{"formula": "In3SbSe6", "case": "2D form", "xc": "HSE03", "calculated E_gap [eV]": 0.56}
{"formula": "Co4GeSi3", "sg": "R3, No. 146", "case": "at 12 GPa", "xc": "PBEsol", "calculated E_gap [eV]": 0.00}